1. BaOs2Si2 [Fddd], gap: HSE06: Meep, on r2SCAN mask ΔBF between two pitches 5.2 nm, contrast of the reticle's dense line/space pattern 97.4 %
2. ordered In$_{1.5}$Al$_{0.5}$O$_3$ [R-3]: HSE06 calculated energy gap 3.38 eV